## LiMg2Si4As7 [P21, #4]
at 0 K, LDA results
largest clamped Pockels coefficient r: 3.41 pm/V
largest clamped n³r: 129.5 pm/V
largest clamped n³r over the permittivity along the field: 9.60 pm/V

## AlPSe4 [I-4, #82]
at 0 K, r2SCAN results
largest clamped Pockels coefficient r: 5.44 pm/V
largest clamped n³r over the permittivity along the field: 9.73 pm/V
clamped n³r in the best direction: 76.6 pm/V

## LiAlSi2As4 [I-4, #82]
at 0 K, r2SCAN results
largest clamped Pockels coefficient r: 2.81 pm/V
clamped n³r in the best direction: 80.9 pm/V
largest clamped n³r over the permittivity along the field: 7.29 pm/V

## BaSr3SnSeS4 [P1]
at 0 K, r2SCAN+rVV10 results
largest clamped Pockels coefficient r: 29.58 pm/V
clamped n³r in the best direction: 372.3 pm/V
largest clamped n³r over the permittivity along the field: 21.59 pm/V